Simulation summary

Al5CoTaTi3 (P4mm), (110)-oriented surface, t_film = 4.0 Å / r2SCAN+rVV10 (remark: doubtful: it includes the strain energy of another functional's geometry) / surface energy γ 1.98 J/m^2
Al2Mo5Ti (R-3m), neutral vacant Al site (Va_{Al}), 32-atom simulation cell, with respect to the elemental phases / SOGGA11 (remark: doubtful: it includes the strain energy of another functional's geometry) / E_f -0.33 eV
LaMnNP (P4/nmm) / GGA-PBEsol / lattice parameter along the a axis 3.766 Å / unit-cell parameter c 8.178 Å
GaB2As2Sb (Imm2), (100) surface, 7.1 Å film / HSE / EA 4.19 eV
ZnCuPt2 (I4/mmm), (100)-oriented surface, t_film = 9.9 Å / r2SCAN+SOC (remark: doubtful: it includes the strain energy of another functional's geometry) / surface energy γ 1.89 J/m^2
chalcopyrite ZGP (I-42d), Nb at the Ge position (Nb_{Ge}), site fraction 1/8 / r²SCAN / ΔE_sub 0.47 eV
Al5Ni2Nb (I4/mmm), (100)-oriented surface, t_film = 7.9 Å / GGA-PBEsol / calculated E_g 0.00 eV
Zr4Zn2S (C2/m), (010) surface, 9.4 Å film / PET-OMAD-S (machine-learned potential) / surface energy γ 1.73 J/m^2
InAgMg2S4 (Cm), (010)-oriented surface, t_film = 4.1 Å / HSEsol / calculated E_g 3.13 eV
B2 RuV, Ca at the vanadium position (Ca_{V}), 6.25% Ca substitution / r²SCAN / lattice parameter along the a axis 3.008 Å / mean distance between the dopant and its 8 nearest neighbours 2.738 Å / ΔV/V (per-atom volumes) 2.204 %
β-tellurium(VI) oxide, (10-10)-oriented surface, t_film = 7.2 Å / DFT-LDA (remark: doubtful: it includes the strain energy of another functional's geometry) / surface energy γ 1.66 J/m^2
Zr2S3 (P-31c), Ta at the Zr position (Ta_{Zr}) (site 2 of 3), site fraction 1/16 / r²SCAN / lattice parameter along the a axis 6.266 Å / unit-cell parameter c 12.24 Å / mean distance between the dopant and its 6 nearest neighbours 2.497 Å / ΔV/V (per-atom volumes) -1.337 %